DFT results

HSE06 predicts that an Sb-for-Ge substitution at the (Ge2O)≡Ge• dangling-bond site near Al2O3 on Ge(001) (0.8 Å deep in Ge, interface 1, top Al2O3/Ge(001) interface) (remark: one site in one model; not checked against measurements) has a passivation reaction energy (negative if exothermic) exchanging atoms with rhombohedral Sb and Ge (Fermi level at mid-gap of Ge) of -0.02 eV.